Simulation summary

With DFT (r2SCAN), we obtain for Mg<sub>2</sub>Hg<sub>4</sub>SSe<sub>5</sub> (space group P3m1, No. 156) (under biaxial strain of -3% in the (0001) plane) a lattice constant a of 4.167 Å, a lattice constant c of 21.55 Å, a density of 6.549 g/cm³, a mean distance to the nearest neighbour of 2.581 Å, a shortest distance from Se to its first shell of neighbours of 2.555 Å and a longest distance from Se to its first shell of neighbours of 2.658 Å.
Calculations on pyrite-type platinum dioxide (under biaxial strain of +1.2% in the (111) plane) with DFT (r2SCAN) yield a lattice constant a of 4.960 Å, a density of 12.37 g/cm³, a mean distance to the nearest neighbour of 2.021 Å, a shortest distance from O to its first shell of neighbours of 2.016 Å, a longest distance from O to its first shell of neighbours of 2.039 Å and a strain normal to the (111) plane of -0.760 %. In experiments on unstrained PtO2 (P-3m1), the density is 10.2 g/cm³.